DFT-r2SCAN run on a-GaZnO (Ga:Zn = 1:5), O atom (bonded to 4 Zn at 1.95 to 2.05 Å), pristine, quenched model 4 (remark: such values missed their lab check; a learned potential made the glass) finished: electric quadrupole coupling constant C_Q of the O-17 nucleus = -0.64 MHz, asymmetry parameter η of the electric field gradient tensor = 0.54
r2SCAN on HSE06 geometries run on HfZrO4 (Pc, #7), point defect Cr_Hf, polar orthorhombic phase, Hf and Zr in alternate (001) planes, charge 0, spin 1, about C1 symmetry, nucleus: O with 1 Cr at 1.87 Å and 2 Zr at 2.08 to 2.21 Å, 1.87 Å from the atom with the most spin finished: eQV_zz/h at the ¹⁷O nucleus = -4.03 MHz, Voronoi spin population of the atom = -0.005 electrons